DFT results

Q: What does r2SCAN+rVV10 give for C5H15B10IO2 (space group P-1, no. 2)?
A: The formation energy is -0.2 eV/atom.

Q: What does DFT-r2SCAN give for Tm3SbO7 (space group Cmcm, no. 63)?
A: The formation energy is -3.3 eV/atom.

Q: What does DFT-r2SCAN give for Al4AgLa2Si3 (space group P-4m2, no. 115)?
A: The formation energy is -0.4 eV/atom.

Q: What does r2SCAN+rVV10 give for Ta2CrSe6 (space group C2/m, no. 12)?
A: The formation energy is -0.9 eV/atom.

Task: estimate the DFT-r2SCAN result for AlZn2Au4La (space group R-3m, no. 166).
Answer: formation energy -0.5 eV/atom

Q: What does DFT-r2SCAN give for GaTi4PN2 (space group P-6m2, no. 187)?
A: The formation energy is -1.4 eV/atom.

Q: What does DFT-r2SCAN give for V2CoNiIr2Al2 (space group P-4m2)?
A: The formation energy is -0.6 eV/atom.

Task: estimate the DFT-r2SCAN result for ZnMoNb6 (space group I4/mmm, no. 139).
Answer: formation energy 0.0 eV/atom

Q: What does DFT-r2SCAN give for In6ScEu (space group P4/mmm, no. 123)?
A: The formation energy is -0.4 eV/atom.

Q: What does DFT-r2SCAN give for BaSrGa4O8 (space group P-31m)?
A: The formation energy is -2.5 eV/atom.

Q: What does DFT-r2SCAN give for K4PaNp3O12 (space group C2/m)?
A: The formation energy is -3.1 eV/atom.

Q: What does DFT-r2SCAN give for Hg4Ba (space group I4/mmm, no. 139)?
A: The formation energy is -0.4 eV/atom.

Q: What does DFT-r2SCAN give for KLiBeS2 (space group I-4m2)?
A: The formation energy is -1.3 eV/atom.

Q: What does DFT-r2SCAN give for Cu3KP3O8F6 (space group C2/c, no. 15)?
A: The formation energy is -2.2 eV/atom.

Q: What does DFT-r2SCAN give for Ra2InSbO6 (space group Fm-3m)?
A: The formation energy is -2.3 eV/atom.

Task: estimate the DFT-r2SCAN result for Pd2BaO4 (space group I41/a, no. 88).
Answer: formation energy -1.3 eV/atom

Q: What does DFT-r2SCAN give for CoFe7N2 (space group Fm-3m, no. 225)?
A: The formation energy is 0.0 eV/atom.

Q: What does DFT-r2SCAN give for Au2Cu2Sb (space group P4/mbm, no. 127)?
A: The formation energy is 0.1 eV/atom.

Q: What does DFT-r2SCAN give for Fe5Ca2B4 (space group Fmmm, no. 69)?
A: The formation energy is -0.1 eV/atom.

Q: What does r2SCAN+U give for Mn3Fr4F10 (space group I4/mmm, no. 139)?
A: The formation energy is -3.0 eV/atom.

Task: estimate the DFT-r2SCAN result for Cr3V3Si2 (space group R32, no. 155).
Answer: formation energy -0.4 eV/atom

Task: estimate the r2SCAN+rVV10 result for PaPtRbTe3 (space group Cmcm, no. 63).
Answer: formation energy -1.0 eV/atom

Q: What does r2SCAN+rVV10 give for C9H7BrN2O (space group P21/c, no. 14)?
A: The formation energy is 0.0 eV/atom.

Task: estimate the DFT-r2SCAN result for Au4Pt2La3 (space group C2/m, no. 12).
Answer: formation energy -1.0 eV/atom